Calculations on Co5 Ni1 [Cmmm, no. 65] (+1.6% uniaxial strain along [100], other dimensions held) with DFT (PBEsol) yield a net magnetization of 1.46 μB/atom.
Calculations on MgSnCl6 [R-3] with DD-PBE0 yield a theoretical band-gap energy of 4.61 eV.
With HSEsol, we obtain for Pb1 S2 Sn4 Te3 [I4/mmm, no. 139] a V/N of 28.9 Å3/atom.
With GLLB-SC, we obtain for B-type Y2O3 (at 5 GPa) (remark: doubtful) an orientationally averaged effective hole mass (harmonic average) of 1.827 m₀.